{"formula": "Pb2CN2Cl2", "sg": "C2/m", "xc": "PBEsol", "B0 [GPa]": 42}
{"formula": "Ni3Fe", "sg": "I4/mmm", "case": "in the Ni3Al lattice", "xc": "CHGNet 0.3.0 (machine-learned potential)", "B0 [GPa]": 132}
{"formula": "Sr4Al5Sn", "sg": "Amm2", "xc": "r2SCAN", "B0 [GPa]": 37}
{"formula": "Te2AsPCl2", "sg": "Cm", "xc": "HSE06+D3(BJ)", "B0 [GPa]": 26}
{"formula": "GaBSb2", "sg": "R3m", "xc": "PET-OMat-S (machine-learned potential)", "B0 [GPa]": 62}
{"formula": "LiNa2F4", "sg": "Fd-3m", "xc": "SevenNet-l3i5 (machine-learned potential)", "B0 [GPa]": 35}
{"formula": "Y2Mn3CoSi4", "sg": "P-4m2", "xc": "r2SCAN", "remark": "doubtful", "B0 [GPa]": 119}
{"formula": "MgSc2S4", "sg": "R-3m", "xc": "r²SCAN+D3(BJ)", "B0 [GPa]": 40}
{"formula": "Ru2CuAl2Ga", "sg": "I4/mmm", "xc": "PET-OMat-S (machine-learned potential)", "B0 [GPa]": 158}
{"formula": "Hf2MoIn", "sg": "P4/mmm", "xc": "PBEsol", "B0 [GPa]": 135}
{"formula": "UCuP2", "sg": "P4/nmm", "xc": "SevenNet-0 (machine-learned potential)", "B0 [GPa]": 101}
{"formula": "CoNiV2Sb4", "sg": "P-3m1", "xc": "SevenNet-l3i5 (machine-learned potential)", "B0 [GPa]": 99}
{"formula": "NbCo4Pt", "sg": "F-43m", "xc": "MACE-MPA-0 (machine-learned potential)", "B0 [GPa]": 218}
{"formula": "RbKZnTe", "sg": "F-43m", "xc": "PET-MAD-S 1.6 (machine-learned potential)", "B0 [GPa]": 16}
{"formula": "NiSn4", "sg": "P3121", "xc": "r2SCAN", "B0 [GPa]": 66}
{"formula": "Hf2CrZn", "sg": "P4/mmm", "xc": "MACE-MPA-0 (machine-learned potential)", "B0 [GPa]": 105}